DFT results

CuGeAsTe (space group R3m), (01-12) surface by r²SCAN+rVV10 -> γ_surf 0.45 J/m2
PrNiRhAs2 (space group P4/nmm), (102) surface by r²SCAN -> γ_surf 1.14 J/m2